Crystal & System & Theory & Remark & Result \\
\hline
amorphous oxide with a metal composition of In:Ga:Zn = 3:2:1 & O atom (neighbours Ga at 2.00 Å (which has 6 O), Zn at 2.02 Å (4 O), In at 2.19 Å (5 O), In at 2.35 Å (5 O)), defect-free quenched configuration #2, spectral broadening 1 eV, measured ZnO peak used as the energy calibration standard & r2SCAN with half a core hole & such values missed their lab check; a learned potential made the glass & oxygen K-edge photoabsorption onset (defined by σ reaching 0.25 Mb) 531.08 eV; O K-edge absorption centroid position in the 528–548 eV window 538.53 eV; energy of the 1st of 2 peaks in the oxygen K-edge X-ray absorption spectrum 532.6 eV; absorption peak position E$_{peak}$ at the O K edge (peak 2 of 2) 539.5 eV \\
amorphous In-Zn oxide (In:Zn = 1:2) & O atom (neighbours Zn at 1.90 Å (which has 4 O), Zn at 1.91 Å (4 O), Zn at 1.92 Å (4 O); 2.16 Å from the defect) at an O vacancy (charge 0; the missing O was bonded to 2 In and 2 Zn; nearest metals Zn at 2.1 Å, Zn at 2.2 Å, In at 2.3 Å, In at 2.6 Å and Zn at 3.3 Å), 1 eV broadening, energy scale calibrated to ZnO's measured peak & r2SCAN with half a core hole & such values missed their lab check; a learned potential made the glass & oxygen K-edge photoabsorption onset (defined by σ reaching 0.25 Mb) 531.02 eV; O K-edge absorption centroid position in the 528–548 eV window 538.76 eV; energy of the 1st of 2 peaks in the oxygen K-edge X-ray absorption spectrum 535.9 eV; absorption peak position E$_{peak}$ at the O K edge (peak 2 of 2) 542.1 eV \\
amorphous oxide with a metal composition of In:Ga:Zn = 1:3:6 & random O atom, free of defects & r2SCAN with a full core hole & such values missed their lab check; a learned potential made the glass & mean O K-edge leading-edge position at 0.25 Mb for the 9 sites with 1 Ga and 2 Zn in the first coordination shell (1 eV broadening, calibrated to the experimental ZnO peak position) 532.24 eV; mean O K-edge leading-edge position at 0.25 Mb for the 9 sites with 1 Ga and 3 Zn in the first coordination shell (1 eV broadening, calibrated to the experimental ZnO peak position) 532.54 eV; mean O K-edge leading-edge position at 0.25 Mb for the 3 sites with 1 In and 2 Ga in the first coordination shell (1 eV broadening, calibrated to the experimental ZnO peak position) 532.59 eV; O K-edge onset for O bonded to 1 In + 1 Ga + 1 Zn (σ = 0.25 Mb, 1 eV broadening, calibrated to expt. ZnO peak, avg. of 6 sites) 532.07 eV; O K-edge onset for O bonded to 1 In + 1 Ga + 2 Zn (σ = 0.25 Mb, 1 eV broadening, calibrated to expt. ZnO peak, avg. of 7 sites) 532.07 eV; mean O K-edge leading-edge position at 0.25 Mb for the 3 sites with 1 In and 2 Zn in the first coordination shell (1 eV broadening, calibrated to the experimental ZnO peak position) 531.55 eV \\
amorphous In-Ga-Zn oxide (In:Ga:Zn = 3:1:2) & O atom (of a hydroxyl; neighbours Zn at 1.92 Å (which has 4 O), Zn at 2.03 Å (5 O), Zn at 2.15 Å (4 O); H at 0.973 Å; 0.97 Å from the defect) at interstitial H (charge +1; as a hydroxyl; nearest metals Zn at 2.4 Å, Zn at 2.5 Å, Zn at 2.7 Å, Zn at 2.8 Å and Ga at 3.1 Å), 1 eV broadening, energy scale calibrated to ZnO's measured peak & r2SCAN with half a core hole & such values missed their lab check; a learned potential made the glass & oxygen K-edge photoabsorption onset (defined by σ reaching 0.25 Mb) 534.56 eV; O K-edge absorption centroid position in the 528–548 eV window 540.14 eV; energy of the 1st of 2 peaks in the oxygen K-edge X-ray absorption spectrum 538.1 eV; absorption peak position E$_{peak}$ at the O K edge (peak 2 of 2) 542.2 eV \\
reduced-density amorphous InGaZnO$_{4}$ (ρ = 4.75 g cm⁻³) & O atom (neighbours Ga at 1.86 Å (which has 4 O), Zn at 2.04 Å (4 O), Zn at 2.12 Å (4 O), In at 2.34 Å (6 O)), defect-free quenched configuration #8, spectral broadening 1 eV, measured ZnO peak used as the energy calibration standard & LAK with a full core hole on r2SCAN geometries & such values missed their lab check; a learned potential made the glass & oxygen K-edge photoabsorption onset (defined by σ reaching 0.25 Mb) 531.47 eV; O K-edge absorption centroid position in the 528–548 eV window 538.53 eV; energy of the 1st of 3 peaks in the oxygen K-edge X-ray absorption spectrum 533.0 eV; absorption peak position E$_{peak}$ at the O K edge (peak 2 of 3) 536.7 eV; O K-edge XAS peak energy E$_{peak}$ (3rd of 3) 542.6 eV \\
amorphous InGaO_x (In/Ga = 2/1) & O atom (neighbours Ga at 1.98 Å (which has 5 O), In at 2.11 Å (6 O), In at 2.16 Å (6 O), In at 2.19 Å (6 O)), defect-free quenched configuration #5, spectral broadening 1 eV, measured ZnO peak used as the energy calibration standard & r2SCAN with a full core hole & such values missed their lab check; a learned potential made the glass & oxygen K-edge photoabsorption onset (defined by σ reaching 0.25 Mb) 532.33 eV; O K-edge absorption centroid position in the 528–548 eV window 538.51 eV; energy of the 1st of 3 peaks in the oxygen K-edge X-ray absorption spectrum 534.2 eV; absorption peak position E$_{peak}$ at the O K edge (peak 2 of 3) 538.4 eV; O K-edge XAS peak energy E$_{peak}$ (3rd of 3) 540.3 eV \\
amorphous oxide with a metal composition of In:Ga:Zn = 4:2:3 & O atom (of those within 4 Å) whose 1s level changes most at an O vacancy (charge 0) & LAK with a full core hole on r2SCAN geometries & such values missed their lab check; a learned potential made the glass; some sites may ionize in a larger cell; some sites include a lasting rearrangement of the glass & arithmetic mean of the oxygen K-edge onsets of 23 sites (defined at 0.25 Mb, 1 eV spectral broadening, energy axis calibrated with the measured ZnO peak) 531.41 eV; lowest O K-edge XAS onset energy among 23 sites (at a cross section of 0.25 Mb, broadened by 1 eV, aligned to the experimental ZnO peak) 530.66 eV; O K-edge XANES onset energy (maximum across 23 sites, 0.25 Mb cross-section criterion, 1 eV broadening, energy scale aligned with the measured ZnO peak) 532.40 eV; 1σ scatter of the O K-edge XAS onset over 23 sites 0.46 eV; O K-edge onset for O bonded to 2 In + 1 Ga + 1 Zn (σ = 0.25 Mb, 1 eV broadening, calibrated to expt. ZnO peak, avg. of 3 sites) 531.75 eV; mean O K-edge leading-edge position at 0.25 Mb for the 4 sites with 3 In and 1 Zn in the first coordination shell (1 eV broadening, calibrated to the experimental ZnO peak position) 531.22 eV \\
amorphous In-Ga-Zn oxide (In:Ga:Zn = 2:1:3) & O atom (of a hydroxyl; neighbours Zn at 2.01 Å (which has 4 O), Zn at 2.02 Å (4 O), Zn at 2.04 Å (4 O); H at 0.979 Å; 0.98 Å from the defect) at interstitial H (charge +1; as a hydroxyl; nearest metals Zn at 2.5 Å, Zn at 2.5 Å, In at 2.7 Å, Zn at 2.7 Å and In at 3.0 Å), 1 eV broadening, energy scale calibrated to ZnO's measured peak & LAK with a full core hole on r2SCAN geometries & such values missed their lab check; a learned potential made the glass & oxygen K-edge photoabsorption onset (defined by σ reaching 0.25 Mb) 534.18 eV; O K-edge absorption centroid position in the 528–548 eV window 539.36 eV; energy of the 1st of 2 peaks in the oxygen K-edge X-ray absorption spectrum 536.9 eV; absorption peak position E$_{peak}$ at the O K edge (peak 2 of 2) 538.8 eV \\
amorphous oxide with a metal composition of In:Ga:Zn = 10:1:1 & O atom (of a hydroxyl; neighbours In at 2.14 Å (which has 6 O), In at 2.25 Å (6 O), In at 2.30 Å (6 O); H at 0.989 Å; 0.99 Å from the defect) at interstitial H (charge +1; as a hydroxyl; nearest metals In at 2.4 Å, In at 2.6 Å, In at 2.7 Å, In at 2.8 Å and In at 3.1 Å), 1 eV line broadening, absolute energy scale set by the measured peak of ZnO & r2SCAN with half a core hole & such values missed their lab check; a learned potential made the glass & oxygen K-edge photoabsorption onset (defined by σ reaching 0.25 Mb) 533.38 eV; O K-edge absorption centroid position in the 528–548 eV window 540.05 eV; energy of the 1st of 2 peaks in the oxygen K-edge X-ray absorption spectrum 536.1 eV; absorption peak position E$_{peak}$ at the O K edge (peak 2 of 2) 540.6 eV \\
amorphous In-Ga oxide (In:Ga = 1:2) & O atom (neighbours Ga at 1.85 Å (which has 4 O), Ga at 1.90 Å (5 O), In at 2.13 Å (6 O)), defect-free, quenched sample 6, 1 eV broadening, energy scale calibrated to ZnO's measured peak & r2SCAN with half a core hole & such values missed their lab check; a learned potential made the glass & oxygen K-edge photoabsorption onset (defined by σ reaching 0.25 Mb) 532.57 eV; O K-edge absorption centroid position in the 528–548 eV window 539.00 eV; energy of the 1st of 2 peaks in the oxygen K-edge X-ray absorption spectrum 534.5 eV; absorption peak position E$_{peak}$ at the O K edge (peak 2 of 2) 538.5 eV \\
amorphous InZnO_x (In/Zn = 1/1) & O atom (neighbours In at 2.02 Å (which has 5 O), In at 2.05 Å (5 O), Zn at 2.09 Å (5 O), Zn at 2.33 Å (5 O); 2.54 Å from the defect) at an O vacancy (charge +2; the missing O was bonded to 3 In and 1 Zn; nearest metals Zn at 1.8 Å, In at 2.5 Å, In at 2.7 Å, In at 2.7 Å and Zn at 3.0 Å), 1 eV line broadening, absolute energy scale set by the measured peak of ZnO & r2SCAN with half a core hole & such values missed their lab check; a learned potential made the glass; includes a lasting rearrangement of the glass & oxygen K-edge photoabsorption onset (defined by σ reaching 0.25 Mb) 531.30 eV; O K-edge absorption centroid position in the 528–548 eV window 538.69 eV; energy of the 1st of 4 peaks in the oxygen K-edge X-ray absorption spectrum 533.0 eV; absorption peak position E$_{peak}$ at the O K edge (peak 2 of 4) 536.3 eV; O K-edge XAS peak energy E$_{peak}$ (3rd of 4) 540.4 eV; O K-edge XAS peak position (4th of 4 peaks) 545.8 eV \\
amorphous oxide with a metal composition of In:Ga:Zn = 2:3:1 & O atom (neighbours Ga at 1.84 Å (which has 5 O), Ga at 1.85 Å (4 O), In at 2.07 Å (6 O)), defect-free quenched configuration #6, spectral broadening 1 eV, measured ZnO peak used as the energy calibration standard & r2SCAN with a full core hole & such values missed their lab check; a learned potential made the glass & oxygen K-edge photoabsorption onset (defined by σ reaching 0.25 Mb) 532.46 eV; O K-edge absorption centroid position in the 528–548 eV window 538.76 eV; energy of the 1st of 4 peaks in the oxygen K-edge X-ray absorption spectrum 534.5 eV; absorption peak position E$_{peak}$ at the O K edge (peak 2 of 4) 536.0 eV; O K-edge XAS peak energy E$_{peak}$ (3rd of 4) 538.3 eV; O K-edge XAS peak position (4th of 4 peaks) 540.7 eV \\